Computed values

Formula  Symmetry  System  Method  Calculated E_gap [eV]
Ba3Be3As2PH3  R3  -  hybrid DFT (HSE06)  2.13
Al₃Rh₂Nb  P4/mmm  -  HSEsol+SOC  0.00
AgTaS₂  P6₃/mmc  (101̄0) slab, 14.2 Å thick film  HISS+SOC  0.00
Zn₂Ir₂B  P4/mbm  (100) slab, 11.3 Å thick film  DFT (LDA)  0.00